m-zirconium oxide, Ti_Zr center, M_tot = 1 μ_B at q = +1, M_tot = 0 μ_B at q = 0 by HISS (remark: the same atoms are lower as another defect; the host itself traps this carrier about as well; this method missed its lab check) → (+/0) level relative to the valence band maximum 0.95 eV, (+/0) level's depth below the conduction band minimum 5.18 eV
hafnon (hafnium(IV) silicate), La_Hf-Ti_Hf complex, most favourable atomic arrangement for each defect charge by DD-r²SCAN (remark: not checked against measurements) → (0/-) level relative to the valence band maximum 1.62 eV, pressure coefficient of the energy separation from the VBM up to the (0/-1) level -1 meV/GPa, shift per unit pressure of the (0/-1) trap depth measured from the conduction band edge, EC − ET 25 meV/GPa
GeAsSe in No. 52, Niᵢ center by HSE (remark: a lower state may be missing; less sure for a partly filled d or f shell; a charge may not be stable; this method missed its lab check) → (2+/+) level relative to the valence band maximum 0.17 eV
wurtzite GaN in P63mc, Ca on Ga's site next to Mn on Ga's site, net spin 2 μB at charge +1 and 3 μB at charge 0 by r²SCAN (remark: this method missed its lab check) → (+/0) level relative to the valence band maximum 0.78 eV, (+/0) level's depth below the conduction band minimum 1.58 eV
magnesium monoxide in No. 225, Ga_Mg-Na_Mg complex, most favourable atomic arrangement for each defect charge by r²SCAN (remark: the pair may not be bound; not checked against measurements) → (0/2-) level relative to the valence band maximum 5.27 eV, pressure coefficient of the energy separation from the VBM up to the (0/-2) level 55 meV/GPa, shift per unit pressure of the (0/-2) trap depth measured from the conduction band edge, EC − ET 6 meV/GPa
amorphous indium zinc oxide (In:Zn = 2:1 in atomic ratio) with interstitial oxygen, site-averaged by r²SCAN (remark: a learned potential made the glass; not checked against measurements, and a related check on crystals missed) → (0/2-) level relative to the valence band maximum 0.38 eV
freestanding 1T-SnSe₂ monolayer with one Ni adatom by r²SCAN+rVV10+SOC (remark: the adatom has sunk in, nearly as a split interstitial; such values missed their lab check) → (+/0) level relative to the valence band maximum 0.40 eV, (+/0) level's depth below the conduction band minimum 0.68 eV, (+1/0) charge transition level relative to the vacuum level -5.90 eV
carbon in No. 227, Li_C center, M_tot = 2 μ_B at q = +1, M_tot = 3 μ_B at q = 0 by r²SCAN (remark: the spin is unsure; this method missed its lab check) → (+/0) level relative to the valence band maximum 0.53 eV, (+/0) level's depth below the conduction band minimum 3.82 eV